Calculated properties

We ran r2SCAN on Ag3Co4In3Sn2 (No. 160) (remark: not the ground state; doubtful: the cell isn't fully relaxed) and found that its density of electronic states g(E) within roughly 0.4 eV on either side of the Fermi level is 0.653 states/eV per atom, its spin polarisation near the Fermi level is -21.03 % and its maximum local spin moment is 1.919 Bohr magnetons.

We ran PBEsol on Al2As3In4N3 (No. 156) and found that its density of electronic states g(E) within roughly 0.4 eV on either side of the Fermi level is 0.135 states/eV per atom.

When TaMo6Cr (Cm) is calculated with r2SCAN, the density of electronic states g(E) within roughly 0.4 eV on either side of the Fermi level is 0.538 states/eV per atom and the ΔE relative to the Cmmm configuration is -5.872 meV atom⁻¹.

We ran r2SCAN on Pt3Ta (No. 59) (in the TaAu3 lattice) and found that its density of electronic states g(E) within roughly 0.4 eV on either side of the Fermi level is 0.587 states/eV per atom.

When HgInPd10Se2 (No. 139) (-2% biaxial strain parallel to (001)) is calculated with PBEsol, the density of electronic states g(E) within roughly 0.4 eV on either side of the Fermi level is 0.350 states/eV per atom, the E(ε) − E(0) is 5.818 meV atom⁻¹ and the half-trace of the in-plane stress tensor (compression negative) is -3.163 GPa.

When Co5CuIn6 (No. 65) is calculated with PBEsol, the density of electronic states g(E) within roughly 0.4 eV on either side of the Fermi level is 0.728 states/eV per atom, the spin polarisation near the Fermi level is -14.57 %, the Voigt–Reuss–Hill shear modulus is 51.57 GPa, the isotropic Young's modulus in the Voigt–Reuss–Hill (VRH) scheme is 137.7 GPa, the maximum local spin moment is 0.655 Bohr magnetons and the Hill-averaged Poisson ratio is 0.335.

When MoS8TiZr2 (No. 164) is calculated with r2SCAN+D3(BJ), the density of electronic states g(E) within roughly 0.4 eV on either side of the Fermi level is 0.269 states/eV per atom.

We ran SCAN on PdSiTe (Pca21) and found that its density of electronic states g(E) within roughly 0.4 eV on either side of the Fermi level is 0.178 states/eV per atom.

We ran HSE06 on HgSb4Sn2Zn (No. 39) and found that its density of electronic states g(E) within roughly 0.4 eV on either side of the Fermi level is 0.063 states/eV per atom.

We ran optB88-vdW on La2Ni2O5 (No. 55) and found that its density of electronic states g(E) within roughly 0.4 eV on either side of the Fermi level is 0.497 states/eV per atom.

We ran PBEsol on Nb4MnRu (Pmma) and found that its density of electronic states g(E) within roughly 0.4 eV on either side of the Fermi level is 0.751 states/eV per atom and its ΔE relative to the Pmmn configuration is 4.433 meV atom⁻¹.

When Mo3ReSe4Te4 (No. 6) ([010] axis strained uniaxially by +0.5%) is calculated with rev-vdW-DF2, the density of electronic states g(E) within roughly 0.4 eV on either side of the Fermi level is 0.281 states/eV per atom, the E(ε) − E(0) is 0.283 meV atom⁻¹ and the uniaxial tensile stress (negative in compression) is 0.579 GPa.

When Nb3S8Ti (No. 164) (-2% biaxial strain parallel to (0001)) is calculated with GFN1-xTB (tight binding) (remark: doubtful: the cell isn't fully relaxed), the density of electronic states g(E) within roughly 0.4 eV on either side of the Fermi level is 0.952 states/eV per atom, the E(ε) − E(0) is 6.495 meV atom⁻¹ and the half-trace of the in-plane stress tensor (compression negative) is -2.754 GPa.

We ran mTASK on SiN2O7 (P63/m) and found that its density of electronic states g(E) within roughly 0.4 eV on either side of the Fermi level is 0.506 states/eV per atom.

We ran PBEsol on ordered Mo0.25W0.75Rh2 (No. 6) and found that its density of electronic states g(E) within roughly 0.4 eV on either side of the Fermi level is 0.740 states/eV per atom and its ΔE relative to the Cm configuration is -0.088 meV atom⁻¹.

When Y7In2Se3 (C2/m) (+3% biaxial strain in the (001) plane) is calculated with PBEsol (remark: doubtful: the average over energy may be far from the value at the Fermi level itself, and can even change the other way), the density of electronic states g(E) within roughly 0.4 eV on either side of the Fermi level is 0.854 states/eV per atom.

When Ba4Zr4O11 (Amm2) is calculated with revTPSS, the density of electronic states g(E) within roughly 0.4 eV on either side of the Fermi level is 0.140 states/eV per atom.

When Re2Se5Sn2Te3 (No. 156) is calculated with HSE06, the density of electronic states g(E) within roughly 0.4 eV on either side of the Fermi level is 0.336 states/eV per atom.

When Sc8AsP3Te4 (R-3m) is calculated with LDA, the density of electronic states g(E) within roughly 0.4 eV on either side of the Fermi level is 0.450 states/eV per atom.

When C6TiW3Zr2 (No. 99) is calculated with rSCAN, the density of electronic states g(E) within roughly 0.4 eV on either side of the Fermi level is 0.367 states/eV per atom.

When Co4Ge4TaV3 (No. 8) is calculated with r2SCAN, the density of electronic states g(E) within roughly 0.4 eV on either side of the Fermi level is 0.706 states/eV per atom and the ΔE relative to the Pm configuration is 3.375 meV atom⁻¹.

When ReS4Ti (No. 164) is calculated with rev-vdW-DF2, the density of electronic states g(E) within roughly 0.4 eV on either side of the Fermi level is 0.631 states/eV per atom and the maximum local spin moment is 0.000 Bohr magnetons.

When spinel CoNi2O4 (No. 227) is calculated with PBEsol (remark: doubtful), the density of electronic states g(E) within roughly 0.4 eV on either side of the Fermi level is 0.401 states/eV per atom, the spin polarisation near the Fermi level is -80.65 % and the maximum local spin moment is 2.303 Bohr magnetons.

When CGe6Sn5 (No. 156) is calculated with LDA, the density of electronic states g(E) within roughly 0.4 eV on either side of the Fermi level is 0.186 states/eV per atom.